Calculated properties

| Compound | Symmetry | Method | Bulk modulus [GPa] |
|---|---|---|---|
| orthorhombic Bi1 Ga1 Sb1 Sr2 | #59 | r²SCAN+rVV10 | 33 |
| hexagonal Fe1 Ni6 Rh1 | #187 | r2SCAN | 216 |